First-principles data

Formula  Space group  Case  Method  Remark  Result
AuScGe  P63mc  -  PBE  doubtful  electronic density of states near the Fermi level (within about 0.4 eV) 0.232 states/eV per atom
InGaP2  P3m1  (11-20) surface, 4.0 Å film  PBE+D3  -  electron affinity 3.77 eV
MoW2Si6(001) slab  C222  d_slab = 19.9 Å  r²SCAN  -  work function φ 4.18 eV
Pt2Mo  -  slab cut parallel to the (001) plane, thickness ~12 Å, Pd replacing the outermost Pt atoms  PBEsol  -  electronic density of states near the Fermi level (within about 0.2 eV) 0.931 states/eV per atom